Computed values

Q: What does HSE06 give for Fe on Hf's site in HfO2 (Pca21) (remark: less sure for a partly filled d or f shell; a charge may not be stable; the host's gap may be too narrow; this method missed its lab check)?
A: The charge-state transition level (4-/2-) referenced to the VBM is 5.99 eV and the charge-state transition level (4-/2-) under the CBM is 0.10 eV.